First-principles data

- RhPd₂ (space group I4/mmm), point defect Ru_Rh, 1 of 9 replaced: DFT (r2SCAN) (remark: doubtful) net spin moment of the cell 19.56 μB
- ScIn2N3 (space group P-3m1), Ti substituting for Sc, 1 in 4: r²SCAN+D3(BJ) net spin moment of the cell 0.958 μB, largest spin moment on one atom 0.701 μB
- HfGe₂Si₃N₈ (space group R3̄m), neutral point defect Nᵢ, 28 atoms per supercell: DFT-PBEsol net spin moment of the cell 0.989 μB, largest spin moment on one atom 0.180 μB
- tetragonal PbTiO3 (space group P4mm), Ru substituting for Ti, 1 in 8: PBEsol+U net spin moment of the cell 2 μB, largest spin moment on one atom 1.245 μB
- MgGeNb₂O₈ (space group Cm), point defect Ti_Nb (site 2 of 2), 1 of 8 replaced: LDA+U (remark: doubtful: the run may have ended in a false, metastable or unconverged electronic or spin state) net spin moment of the cell 0.002 μB, largest spin moment on one atom 0.000 μB
- tetragonal LaVO4 (space group I41/amd), Pd substituting for V, 1 in 6: r²SCAN+rVV10 net spin moment of the cell 1 μB, largest spin moment on one atom 0.343 μB
- Ruddlesden-Popper Sr₂TiO₄ (space group I4/mmm), point defect Ru_Ti, 1 of 5 replaced: r²SCAN+rVV10 net spin moment of the cell 2 μB, largest spin moment on one atom 1.461 μB
- K2MnSe2 (space group Ibam), Zn substituting for Mn, 1 in 6: r²SCAN+rVV10 (remark: not the ground state) net spin moment of the cell 25 μB, largest spin moment on one atom 4.413 μB
- InCdTiCl₆ (space group P312), neutral point defect Inᵢ, 27 atoms per supercell: DFT-PBEsol net spin moment of the cell 4 μB, largest spin moment on one atom 1.035 μB
- CoCN₂ (space group P6₃/mmc), neutral point defect Hᵢ, 32 atoms per supercell: hybrid DFT (HSE06) (remark: doubtful) net spin moment of the cell 7 μB, largest spin moment on one atom 2.559 μB
- MnSe (space group I4̄m2), point defect Cu_Mn, 1 of 16 replaced: DFT (LDA) net spin moment of the cell 4 μB, largest spin moment on one atom 4.527 μB
- WAlO₄ (space group C2/m), vanadium incorporated on the Al sublattice, 1 of 8 replaced: DFT-PBEsol net spin moment of the cell 2 μB, largest spin moment on one atom 1.367 μB
- Mg₂Al₂S₂Se₃, neutral point defect Al_Mg in a sheet, 36 atoms per supercell: DFT-PBEsol (remark: doubtful) net spin moment of the cell 0.109 μB, largest spin moment on one atom 0.010 μB
- Ca₃CoRhO₆ (space group R3̄c), neutral point defect V_Co, 44 atoms per supercell: DFT-PBEsol net spin moment of the cell 13.37 μB, largest spin moment on one atom 2.700 μB
- Ag3AsS4 (space group Pmn21), Se substituting for Ag (site 2 of 2), 1 in 12: DFT (r2SCAN) net spin moment of the cell 1 μB, largest spin moment on one atom 0.276 μB
- ZnCo2O4 (space group I41/amd), Ni substituting for Co, 1 in 8: DFT-PBEsol net spin moment of the cell 0.998 μB, largest spin moment on one atom 0.808 μB